Relaxed structures from a DFT study of interstitial C near the interface of Al2O3 on 4H-SiC(0001)

They can include metastable forms and reference structures, such as a clean host or a free molecule. Learned potentials proposed many of the starting structures, and made any amorphous part.

A periodic cell (Al50C76H4O81Si75, charge +2), relaxed in HSE06:
286
Lattice="11.0974 0 0 -0.4268 11.0892 0 0.2194 0.2714 24.2736" pbc="T T T"
C 8.168 0.791 0.131
C 10.312 3.072 0.23
C 7.302 3.739 0.229
C 4.269 4.431 0.189
C 6.474 6.649 0.239
C 0.43 8.202 0.215
C 5.578 9.622 0.19
C 0.048 0.083 0.297
C 5.161 1.509 0.325
C 3.418 7.502 0.27
C 8.673 8.908 0.253
C 2.578 10.469 0.287
C 2.204 2.329 0.379
C 1.277 5.224 0.372
C 9.447 5.971 0.435
Si 6.473 0.259 0.812
Si 8.594 2.513 0.804
Si 4.727 6.183 0.774
Si 6.886 8.394 0.799
Si 0.447 1.832 0.89
Si 5.594 3.261 0.854
Si 7.719 5.441 0.915
Si 1.693 7.004 0.869
Si 3.91 9.198 0.905
Si 0.862 9.892 0.896
Si 8.99 10.674 0.863
Si 3.478 1.064 0.995
Si 2.622 4.046 1.011
Si 9.903 7.692 0.992
Si 10.692 4.731 1.061
C 6.452 0.288 2.731
C 8.584 2.511 2.734
C 4.719 6.216 2.71
C 6.892 8.431 2.718
C 3.455 1.049 2.837
C 0.474 1.794 2.785
C 5.586 3.259 2.758
C 7.716 5.462 2.799
C 1.733 6.957 2.776
C 9.865 7.698 2.846
C 3.873 9.194 2.779
C 0.897 9.917 2.785
C 9.006 10.659 2.761
C 2.601 4.015 2.857
C 10.701 4.731 2.891
Si 1.738 0.549 3.422
Si 9.852 1.293 3.396
Si 6.875 2.018 3.367
Si 3.896 2.78 3.438
Si 8.979 4.224 3.435
Si 6.001 4.986 3.388
Si 3.029 5.751 3.414
Si 8.144 7.195 3.407
Si 5.17 7.938 3.354
Si 2.168 8.681 3.408
Si 10.28 9.432 3.42
Si 7.299 10.154 3.379
Si 4.326 10.901 3.413
Si 0.892 3.501 3.463
Si 0.042 6.469 3.459
C 1.738 0.546 5.315
C 9.85 1.29 5.301
C 6.862 2.018 5.279
C 3.882 2.767 5.324
C 0.891 3.499 5.34
C 8.986 4.232 5.322
C 6.001 4.983 5.289
C 3.024 5.735 5.309
C 0.035 6.462 5.336
C 8.139 7.2 5.301
C 5.158 7.939 5.266
C 2.166 8.678 5.303
C 10.275 9.43 5.31
C 7.288 10.154 5.285
C 4.304 10.897 5.305
Si 6.436 0.296 5.911
Si 3.447 1.039 5.923
Si 0.458 1.774 5.935
Si 8.559 2.509 5.923
Si 5.594 3.257 5.914
Si 2.6 4.005 5.929
Si 10.697 4.732 5.939
Si 7.709 5.476 5.916
Si 4.734 6.22 5.911
Si 1.739 6.956 5.934
Si 9.845 7.7 5.924
Si 6.859 8.431 5.908
Si 3.877 9.166 5.907
Si 0.886 9.907 5.924
Si 8.99 10.656 5.918
C 6.415 0.289 7.81
C 3.435 1.039 7.825
C 0.456 1.772 7.829
C 8.547 2.507 7.818
C 5.593 3.256 7.812
C 2.598 4.003 7.819
C 10.695 4.729 7.826
C 7.717 5.479 7.803
C 4.734 6.216 7.803
C 1.73 6.945 7.821
C 9.843 7.702 7.809
C 6.852 8.428 7.8
C 3.866 9.161 7.808
C 0.882 9.897 7.816
C 8.982 10.655 7.814
Si 8.109 0.781 8.44
Si 5.148 1.534 8.423
Si 2.161 2.289 8.434
Si 10.254 2.999 8.429
Si 7.297 3.771 8.443
Si 4.314 4.492 8.419
Si 1.307 5.222 8.444
Si 9.419 5.982 8.437
Si 6.444 6.702 8.44
Si 3.439 7.429 8.422
Si 0.449 8.173 8.448
Si 8.553 8.923 8.431
Si 5.574 9.645 8.436
Si 2.583 10.391 8.425
Si 10.7 11.126 8.432
C 5.124 1.546 10.343
C 10.23 2.986 10.315
C 4.326 4.487 10.312
C 9.438 5.998 10.316
C 6.454 6.696 10.333
C 3.421 7.407 10.314
C 8.543 8.929 10.317
C 5.551 9.624 10.344
C 2.58 10.392 10.348
C 10.7 11.114 10.327
C 8.061 0.768 10.352
C 2.16 2.311 10.372
C 7.305 3.792 10.362
C 1.304 5.206 10.352
C 0.454 8.165 10.361
Si 3.407 1.041 10.837
Si 0.425 1.77 10.881
Si 8.516 2.493 10.896
Si 5.612 3.277 10.9
Si 2.632 4.058 10.944
Si 10.671 4.724 10.926
Si 4.752 6.216 10.916
Si 3.849 9.107 10.891
Si 8.958 10.648 10.889
Si 6.334 0.252 10.97
Si 7.772 5.535 11.024
Si 1.721 6.914 10.951
Si 9.826 7.719 10.961
Si 6.849 8.406 10.986
Si 0.874 9.877 10.966
H 0.428 1.725 12.356
H 4.735 6.212 12.407
O 10.603 4.681 12.515
O 9.025 10.723 12.531
O 5.975 0.222 12.592
O 3.072 0.926 12.643
O 8.4 2.424 12.564
O 5.664 3.238 12.584
O 2.888 4.26 12.612
O 1.803 6.884 12.63
O 9.703 7.913 12.625
O 6.854 8.291 12.6
O 3.746 9.033 12.563
O 0.903 9.697 12.632
O 8.006 5.698 12.664
C 2.914 1.808 13.552
Al 9.362 4.191 13.644
Al 8.064 7.424 13.562
Al 2.061 8.454 13.634
Al 4.509 10.289 13.556
Al 9.528 1.068 13.701
Al 4.241 3.332 13.67
Al 10.029 9.455 13.662
Al 6.96 2.449 13.833
Al 2.54 5.542 13.906
O 10.301 2.639 14.089
O 1.98 1.527 14.446
O 10.413 11.122 14.396
O 7.945 1.037 14.587
O 7.797 3.831 14.612
O 8.625 8.926 14.624
O 2.847 10.041 14.567
O 5.279 2.17 14.718
O 2.865 7.143 14.733
O 4.019 4.653 14.819
O 0.49 8.875 14.814
Al 0.98 10.686 14.788
O 1.322 4.53 14.947
Al 0.636 2.861 14.997
O 9.839 5.229 15.066
O 5.298 10.311 15.168
O 7.658 6.811 15.25
Al 8.015 5.16 15.781
Al 6.766 11.178 15.818
Al 0.195 5.493 16.01
Al 3.888 9.614 16.13
Al 4.855 1.496 16.287
Al 8.157 8.384 16.253
Al 4.521 4.496 16.511
Al 2.866 7.196 16.505
O 11.075 2.414 16.584
O 1.009 6.917 16.601
O 0.656 10.783 16.585
Al 0.391 8.617 16.691
O 6.311 4.399 16.816
O 6.49 1.398 16.921
O 4.551 8.008 16.858
O 2.341 8.929 16.853
O 7.431 10.028 16.938
O 3.537 11.195 16.923
O 4.076 2.845 17.148
O 9.722 8.448 17.158
O 8.986 5.107 17.339
O 3.289 5.591 17.322
Al 0.298 1.015 17.627
O 0.434 4.715 17.65
O 7.306 7.45 17.721
Al 6.933 2.963 17.764
Al 10.121 3.599 17.763
Al 1.99 10.521 17.809
O 8.625 2.659 18.103
Al 5.651 7.791 18.253
O 1.942 1.145 18.36
Al 8.682 6.518 18.386
Al 1.939 5.192 18.48
O 9.724 11.212 18.542
Al 3.349 2.167 18.627
O 0.599 9.081 18.594
Al 7.149 10.325 18.711
O 5.563 9.508 18.89
Al 9.922 9.116 19.017
O 10.766 2.542 19.15
O 2.436 3.586 19.256
O 2.728 10.031 19.302
Al 9.204 1.443 19.402
O 6.199 3.481 19.386
O 7.438 0.836 19.527
O 4.661 1.202 19.473
O 5.372 6.48 19.546
O 9.85 7.273 19.45
O 8.205 9.308 19.628
O 1.715 6.472 19.709
Al 4.33 10.47 19.711
O 8.155 5.536 19.767
Al 1.81 8.461 19.832
Al 6.499 5.15 19.977
Al 1.062 2.849 20.15
Al 5.923 2.087 20.501
O 3.418 8.185 20.593
Al 9.443 6.31 20.95
O 10.22 9.724 20.952
O 1.549 1.369 21.055
Al 4.422 6.925 21.105
O 9.651 1.198 21.198
O 0.662 4.197 21.183
Al 8.531 9.198 21.431
Al 11.175 0.277 21.509
Al 1.501 5.832 21.456
O 1.383 9.107 21.513
O 4.52 10.358 21.466
O 4.42 2.569 21.611
O 3.419 5.492 21.618
O 8.285 7.413 21.724
O 7.218 2.352 21.802
O 6.461 5.164 21.799
O 11.033 6.86 21.756
O 5.741 7.904 21.873
O 9.251 4.708 22.023
O 7.284 10.385 21.965
Al 3.035 9.343 22.068
Al 3 1.442 22.161
Al 8.282 0.962 22.39
Al 7.665 3.973 22.544
Al 0.01 8.538 22.546
Al 5.773 9.622 22.505
Al 3.932 4.081 22.637
Al 6.892 6.803 22.59
Al 10.836 4.215 22.75
O 3.516 8.027 23.124
O 9.37 9.158 23.129
O 2.755 10.959 23.061
O 0.385 0.348 23.158
O 2.61 2.819 23.196
O 1.228 5.25 23.231
H 5.357 1.777 23.505
H 9.716 6.288 23.621

A periodic cell (Al50C76H4O81Si75, charge +2), relaxed in HSE06:
286
Lattice="11.0974 0 0 -0.4268 11.0892 0 0.2194 0.2714 24.2736" pbc="T T T"
C 8.177 0.794 0.128
C 10.321 3.078 0.235
C 7.31 3.741 0.232
C 4.276 4.433 0.191
C 6.483 6.651 0.239
C 0.438 8.207 0.212
C 5.586 9.624 0.19
C 0.057 0.088 0.292
C 5.169 1.512 0.327
C 3.426 7.506 0.269
C 8.68 8.911 0.254
C 2.586 10.473 0.284
C 2.211 2.332 0.38
C 1.286 5.231 0.383
C 9.456 5.973 0.44
Si 6.482 0.262 0.811
Si 8.602 2.515 0.805
Si 4.735 6.184 0.773
Si 6.894 8.396 0.799
Si 0.455 1.835 0.892
Si 5.601 3.263 0.855
Si 7.727 5.443 0.917
Si 1.7 7.01 0.873
Si 3.918 9.201 0.903
Si 0.87 9.895 0.894
Si 8.999 10.677 0.861
Si 3.485 1.067 0.995
Si 2.63 4.049 1.014
Si 9.911 7.696 0.992
Si 10.7 4.735 1.068
C 6.461 0.288 2.733
C 8.591 2.511 2.737
C 4.726 6.216 2.713
C 6.9 8.431 2.721
C 3.462 1.049 2.839
C 0.482 1.794 2.789
C 5.593 3.259 2.761
C 7.724 5.461 2.802
C 1.741 6.959 2.781
C 9.873 7.699 2.849
C 3.881 9.193 2.78
C 0.904 9.917 2.786
C 9.015 10.659 2.763
C 2.608 4.015 2.861
C 10.708 4.731 2.898
Si 1.745 0.548 3.425
Si 9.859 1.292 3.399
Si 6.883 2.018 3.369
Si 3.903 2.779 3.441
Si 8.986 4.223 3.439
Si 6.008 4.985 3.39
Si 3.036 5.751 3.417
Si 8.152 7.194 3.409
Si 5.177 7.938 3.355
Si 2.175 8.682 3.411
Si 10.289 9.432 3.423
Si 7.308 10.154 3.38
Si 4.335 10.9 3.413
Si 0.9 3.5 3.468
Si 0.049 6.469 3.463
C 1.745 0.542 5.32
C 9.856 1.287 5.306
C 6.869 2.016 5.283
C 3.889 2.764 5.329
C 0.898 3.495 5.347
C 8.993 4.229 5.328
C 6.008 4.98 5.293
C 3.03 5.731 5.314
C 0.041 6.458 5.342
C 8.148 7.197 5.305
C 5.165 7.935 5.269
C 2.172 8.675 5.309
C 10.284 9.427 5.317
C 7.296 10.151 5.288
C 4.312 10.894 5.306
Si 6.444 0.294 5.912
Si 3.456 1.035 5.925
Si 0.464 1.769 5.94
Si 8.566 2.507 5.929
Si 5.601 3.253 5.92
Si 2.607 4.001 5.934
Si 10.704 4.728 5.946
Si 7.716 5.472 5.921
Si 4.741 6.215 5.913
Si 1.744 6.952 5.939
Si 9.853 7.697 5.93
Si 6.867 8.427 5.908
Si 3.884 9.164 5.909
Si 0.894 9.903 5.933
Si 8.998 10.652 5.924
C 6.423 0.286 7.812
C 3.445 1.033 7.827
C 0.461 1.763 7.836
C 8.555 2.503 7.827
C 5.599 3.25 7.821
C 2.603 3.994 7.826
C 10.7 4.722 7.837
C 7.723 5.474 7.81
C 4.74 6.207 7.804
C 1.734 6.937 7.827
C 9.851 7.696 7.818
C 6.86 8.421 7.8
C 3.872 9.157 7.812
C 0.893 9.891 7.831
C 8.989 10.648 7.822
Si 8.117 0.776 8.444
Si 5.155 1.528 8.431
Si 2.168 2.276 8.435
Si 10.262 2.991 8.44
Si 4.318 4.484 8.427
Si 9.425 5.976 8.446
Si 6.448 6.696 8.443
Si 3.445 7.42 8.418
Si 8.559 8.916 8.437
Si 5.584 9.64 8.43
Si 2.596 10.393 8.435
Si 10.707 11.117 8.443
Si 7.302 3.766 8.453
Si 1.313 5.211 8.453
Si 0.457 8.166 8.462
C 10.239 2.973 10.332
C 4.324 4.473 10.323
C 9.441 5.993 10.327
C 6.454 6.688 10.337
C 3.427 7.395 10.3
C 8.547 8.92 10.325
C 5.563 9.617 10.329
C 10.71 11.098 10.345
C 8.07 0.763 10.354
C 5.132 1.537 10.356
C 2.164 2.289 10.37
C 7.307 3.785 10.375
C 1.31 5.188 10.365
C 0.464 8.155 10.384
C 2.6 10.393 10.376
Si 3.419 1.045 10.864
Si 0.438 1.754 10.888
Si 8.521 2.486 10.907
Si 5.613 3.269 10.92
Si 10.672 4.717 10.94
Si 4.75 6.205 10.919
Si 3.871 9.089 10.877
Si 8.96 10.638 10.898
Si 6.347 0.239 10.97
Si 2.631 4.025 10.954
Si 7.77 5.53 11.03
Si 1.736 6.896 10.952
Si 9.828 7.714 10.977
Si 6.849 8.4 10.984
Si 0.899 9.867 10.98
H 0.497 1.69 12.374
H 4.718 6.196 12.409
O 10.579 4.681 12.528
O 3.818 8.962 12.535
O 9.005 10.716 12.539
O 6.008 0.182 12.591
O 8.405 2.422 12.575
O 5.636 3.216 12.601
O 2.863 4.145 12.634
O 1.851 6.844 12.626
O 9.682 7.919 12.641
O 6.827 8.298 12.604
O 1.016 9.713 12.641
O 7.982 5.705 12.67
O 3.273 1.32 12.771
Al 8.022 7.408 13.575
Al 2.153 8.39 13.629
Al 4.626 10.169 13.557
Al 9.528 1.077 13.713
C 2.368 1.173 13.708
Al 4.147 3.21 13.655
Al 9.343 4.174 13.656
Al 9.954 9.441 13.697
Al 6.924 2.435 13.829
Al 2.562 5.503 13.923
O 10.328 2.64 14.096
O 2.297 2.238 14.444
O 10.404 11.102 14.385
O 2.964 9.905 14.541
O 7.939 1.042 14.59
O 7.77 3.814 14.61
O 8.561 8.925 14.638
Al 1.014 10.607 14.568
O 5.185 2.094 14.676
O 2.906 7.097 14.742
O 4.01 4.584 14.795
O 0.488 8.83 14.761
Al 0.646 2.988 15.014
O 1.279 4.657 14.954
O 9.801 5.221 15.075
O 5.374 10.239 15.176
O 7.631 6.803 15.264
Al 7.975 5.145 15.79
Al 6.779 11.175 15.828
Al 0.146 5.565 16.022
Al 3.932 9.574 16.12
Al 4.829 1.487 16.281
Al 8.142 8.385 16.277
Al 4.504 4.48 16.493
Al 2.864 7.184 16.511
O 0.713 10.753 16.472
O 11.1 2.439 16.585
O 1.001 6.954 16.614
Al 0.407 8.662 16.648
O 6.299 4.393 16.797
O 2.369 8.915 16.846
O 6.473 1.405 16.891
O 4.568 7.977 16.872
O 3.561 11.163 16.893
O 7.45 10.042 16.961
O 9.732 8.475 17.136
O 4.075 2.837 17.156
O 8.963 5.111 17.343
O 3.277 5.574 17.312
Al 0.323 0.954 17.49
O 0.409 4.748 17.64
Al 6.925 2.956 17.748
O 7.314 7.459 17.74
Al 10.115 3.608 17.767
Al 2.016 10.512 17.761
O 8.62 2.643 18.04
O 1.931 1.129 18.299
Al 5.655 7.789 18.271
Al 8.675 6.507 18.398
Al 1.922 5.196 18.471
O 9.757 11.256 18.497
Al 3.322 2.161 18.622
O 0.607 9.107 18.572
Al 7.154 10.339 18.722
O 5.574 9.51 18.901
Al 9.936 9.108 18.993
O 10.698 2.643 19.213
O 2.406 3.581 19.242
O 2.735 10.039 19.278
Al 9.227 1.468 19.374
O 6.208 3.483 19.378
O 9.853 7.274 19.44
O 7.444 0.857 19.517
O 4.652 1.206 19.469
O 5.38 6.478 19.556
O 8.234 9.335 19.623
O 1.721 6.48 19.704
Al 4.33 10.474 19.707
O 8.159 5.535 19.782
Al 1.821 8.478 19.814
Al 6.502 5.145 19.985
Al 1.034 2.872 20.157
Al 5.928 2.089 20.491
O 3.431 8.196 20.583
O 1.55 1.381 21.037
Al 9.452 6.317 20.952
O 10.239 9.72 20.957
Al 4.425 6.932 21.107
O 9.654 1.181 21.185
O 0.681 4.216 21.205
Al 8.545 9.209 21.427
Al 11.182 0.28 21.5
Al 1.511 5.848 21.458
O 1.397 9.112 21.503
O 4.525 10.365 21.463
O 4.423 2.576 21.607
O 3.425 5.5 21.621
O 8.291 7.424 21.719
O 7.223 2.357 21.8
O 6.467 5.166 21.806
O -0.059 6.87 21.754
O 5.746 7.908 21.877
O 9.258 4.718 22.033
O 7.288 10.388 21.958
Al 3.044 9.348 22.064
Al 2.999 1.451 22.153
Al 8.29 0.966 22.38
Al 7.673 3.975 22.545
Al 0.018 8.552 22.535
Al 5.78 9.627 22.502
Al 3.937 4.085 22.636
Al 6.901 6.808 22.588
Al 10.846 4.233 22.76
O 3.519 8.031 23.122
O 9.376 9.166 23.13
O 2.761 10.966 23.058
O 0.4 0.359 23.152
O 2.615 2.823 23.198
O 1.234 5.27 23.243
H 5.363 1.779 23.507
H 9.725 6.291 23.626

A periodic cell (Al50C76H4O81Si75, charge +1, net moment 1 μB), relaxed in HSE06:
286
Lattice="11.0974 0 0 -0.4268 11.0892 0 0.2194 0.2714 24.2736" pbc="T T T"
C 8.167 0.785 0.129
C 10.313 3.066 0.223
C 7.302 3.735 0.222
C 4.27 4.426 0.187
C 6.473 6.644 0.234
C 0.427 8.195 0.216
C 5.576 9.616 0.189
C 0.046 0.077 0.297
C 5.161 1.504 0.325
C 3.416 7.5 0.273
C 8.671 8.901 0.251
C 2.576 10.465 0.283
C 2.205 2.323 0.377
C 1.277 5.217 0.365
C 9.447 5.965 0.433
Si 6.473 0.253 0.812
Si 8.594 2.507 0.799
Si 4.726 6.178 0.773
Si 6.884 8.389 0.797
Si 0.448 1.827 0.889
Si 5.595 3.256 0.852
Si 7.718 5.436 0.912
Si 1.692 6.998 0.868
Si 3.909 9.195 0.906
Si 0.862 9.886 0.894
Si 8.988 10.669 0.862
Si 3.478 1.058 0.994
Si 2.623 4.041 1.009
Si 9.901 7.686 0.992
Si 10.692 4.725 1.054
C 6.454 0.283 2.732
C 8.586 2.507 2.731
C 4.721 6.211 2.71
C 6.893 8.426 2.717
C 3.457 1.044 2.837
C 0.477 1.789 2.784
C 5.588 3.254 2.757
C 7.718 5.457 2.796
C 1.735 6.951 2.775
C 9.867 7.693 2.846
C 3.875 9.19 2.78
C 0.899 9.912 2.784
C 9.007 10.653 2.761
C 2.603 4.01 2.855
C 10.704 4.725 2.886
Si 1.74 0.544 3.424
Si 9.855 1.289 3.397
Si 6.878 2.013 3.368
Si 3.898 2.775 3.44
Si 8.982 4.219 3.433
Si 6.003 4.981 3.39
Si 3.032 5.745 3.417
Si 8.145 7.19 3.408
Si 5.171 7.934 3.357
Si 2.171 8.676 3.41
Si 10.283 9.427 3.42
Si 7.301 10.149 3.381
Si 4.329 10.897 3.417
Si 0.895 3.496 3.464
Si 0.045 6.463 3.459
C 1.743 0.542 5.316
C 9.857 1.287 5.301
C 6.867 2.014 5.279
C 3.886 2.763 5.325
C 0.897 3.495 5.341
C 8.992 4.229 5.32
C 6.005 4.979 5.29
C 3.028 5.728 5.312
C 0.04 6.457 5.336
C 8.143 7.196 5.3
C 5.162 7.934 5.267
C 2.171 8.673 5.304
C 10.281 9.425 5.309
C 7.292 10.15 5.284
C 4.308 10.893 5.307
Si 6.44 0.292 5.917
Si 3.451 1.035 5.932
Si 0.466 1.771 5.944
Si 8.565 2.506 5.926
Si 5.599 3.252 5.921
Si 2.605 3.997 5.939
Si 10.704 4.728 5.943
Si 7.714 5.471 5.918
Si 4.737 6.216 5.917
Si 1.746 6.951 5.94
Si 9.85 7.696 5.925
Si 6.862 8.427 5.912
Si 3.882 9.162 5.915
Si 0.891 9.903 5.929
Si 8.995 10.651 5.92
C 6.421 0.286 7.811
C 3.443 1.034 7.828
C 0.469 1.769 7.837
C 8.557 2.504 7.817
C 5.599 3.251 7.815
C 2.605 3.993 7.829
C 10.704 4.726 7.828
C 7.724 5.475 7.8
C 4.739 6.213 7.806
C 1.74 6.942 7.825
C 9.85 7.698 7.806
C 6.857 8.425 7.801
C 3.872 9.16 7.811
C 0.89 9.894 7.816
C 8.989 10.651 7.81
Si 8.117 0.778 8.441
Si 5.152 1.528 8.44
Si 10.264 2.995 8.437
Si 7.303 3.767 8.447
Si 4.32 4.487 8.429
Si 9.427 5.978 8.438
Si 6.45 6.698 8.442
Si 3.448 7.431 8.437
Si 8.56 8.921 8.432
Si 5.578 9.644 8.448
Si 2.591 10.392 8.441
Si 10.706 11.122 8.435
Si 2.177 2.276 8.465
Si 1.318 5.217 8.454
Si 0.456 8.17 8.452
C 8.075 0.767 10.343
C 5.13 1.538 10.345
C 10.244 2.984 10.321
C 4.332 4.484 10.315
C 9.447 5.996 10.312
C 6.462 6.69 10.328
C 3.434 7.413 10.33
C 8.551 8.927 10.313
C 10.705 11.111 10.321
C 2.177 2.295 10.418
C 7.313 3.788 10.359
C 1.32 5.203 10.355
C 0.461 8.162 10.358
C 5.557 9.625 10.352
C 2.584 10.391 10.351
Si 3.425 1.023 10.926
Si 0.433 1.76 10.901
Si 8.526 2.49 10.896
Si 5.615 3.27 10.906
Si 10.687 4.727 10.925
Si 4.762 6.212 10.924
Si 3.853 9.118 10.925
Si 8.965 10.647 10.888
Si 6.353 0.256 10.988
Si 2.644 4.049 10.973
Si 7.782 5.53 11.022
Si 1.731 6.915 10.958
Si 9.833 7.718 10.961
Si 6.855 8.403 10.986
Si 0.877 9.876 10.967
H 0.417 1.687 12.373
H 4.755 6.212 12.412
O 10.633 4.703 12.513
O 9.032 10.728 12.526
O 6.034 0.235 12.599
O 8.409 2.413 12.556
O 5.671 3.25 12.577
O 2.9 4.257 12.625
O 1.806 6.897 12.63
O 9.711 7.911 12.621
O 6.876 8.262 12.587
O 3.712 9.119 12.59
O 0.875 9.709 12.629
O 3.356 0.8 12.711
O 8.026 5.695 12.658
Al 4.237 10.61 13.485
Al 8.074 7.416 13.558
Al 2.044 8.472 13.643
Al 9.527 1.082 13.702
Al 4.269 3.306 13.715
Al 9.41 4.228 13.661
Al 10.025 9.458 13.666
C 3.08 1.721 13.767
Al 7.006 2.496 13.836
Al 2.558 5.534 13.913
O 10.306 2.66 14.08
O 1.885 1.47 14.417
O 10.362 11.115 14.432
O 7.97 1.069 14.609
O 7.856 3.867 14.606
O 8.618 8.915 14.614
O 2.745 10.042 14.607
O 2.844 7.15 14.734
O 5.453 2.344 14.786
O 4.032 4.687 14.808
O 0.454 8.877 14.814
Al 0.944 10.726 14.809
O 1.336 4.51 14.945
Al 0.674 2.813 14.959
O 9.862 5.289 15.063
O 7.644 6.815 15.249
O 5.12 10.611 15.163
Al 8.028 5.177 15.783
Al 6.727 11.227 15.802
Al 0.225 5.482 16.001
Al 3.823 9.673 16.115
Al 4.847 1.436 16.179
Al 8.139 8.389 16.237
Al 4.535 4.474 16.486
Al 2.87 7.209 16.499
O 11.065 2.409 16.567
O 1.008 6.916 16.613
O 0.609 10.753 16.613
Al 0.374 8.616 16.677
O 6.321 4.418 16.827
O 4.553 8.066 16.817
O 2.321 8.925 16.883
O 7.363 10.02 16.896
O 6.454 1.38 16.96
O 3.461 11.223 16.983
O 4.07 2.816 17.082
O 9.699 8.453 17.162
O 8.996 5.113 17.336
O 3.309 5.6 17.314
Al 0.259 1.006 17.606
O 0.443 4.702 17.643
Al 6.907 2.954 17.743
Al 10.117 3.594 17.744
O 7.297 7.454 17.715
Al 1.939 10.505 17.846
O 8.606 2.663 18.091
Al 5.641 7.81 18.221
O 1.883 1.142 18.389
Al 8.681 6.527 18.373
Al 3.345 2.125 18.546
Al 1.954 5.179 18.458
O 9.677 11.217 18.529
O 0.579 9.084 18.611
Al 7.127 10.341 18.686
O 5.547 9.513 18.892
Al 9.899 9.124 19.007
O 10.741 2.55 19.151
O 2.454 3.564 19.218
O 2.7 10.031 19.339
Al 9.184 1.458 19.398
O 6.19 3.479 19.38
O 7.418 0.841 19.54
O 4.64 1.202 19.477
O 5.368 6.487 19.525
O 9.837 7.284 19.452
O 8.181 9.319 19.616
O 1.711 6.452 19.7
Al 4.311 10.48 19.701
O 8.152 5.542 19.757
Al 1.789 8.448 19.837
Al 6.495 5.149 19.952
Al 1.079 2.824 20.106
Al 5.919 2.081 20.483
O 3.395 8.164 20.6
Al 9.436 6.307 20.939
O 10.203 9.73 20.945
O 1.54 1.362 21.061
Al 4.423 6.914 21.077
O 9.64 1.198 21.198
O 0.684 4.168 21.172
Al 1.504 5.812 21.438
Al 8.52 9.198 21.417
Al 11.164 0.278 21.507
O 1.367 9.094 21.522
O 4.509 10.347 21.459
O 4.425 2.562 21.619
O 3.425 5.483 21.611
O 11.03 6.844 21.75
O 8.279 7.411 21.719
O 7.211 2.35 21.801
O 6.461 5.163 21.784
O 5.73 7.894 21.867
O 9.255 4.697 22.014
O 7.275 10.378 21.969
Al 3.001 1.44 22.149
Al 3.025 9.335 22.059
Al 8.272 0.958 22.384
Al 7.663 3.97 22.531
Al 0 8.522 22.547
Al 5.76 9.613 22.499
Al 3.935 4.072 22.631
Al 6.885 6.797 22.581
Al 10.845 4.195 22.73
O 3.516 8.037 23.132
O 9.365 9.146 23.126
O 2.75 10.957 23.058
O 0.371 0.339 23.158
O 2.612 2.811 23.197
O 1.229 5.241 23.223
H 5.356 1.771 23.506
H 9.716 6.279 23.619
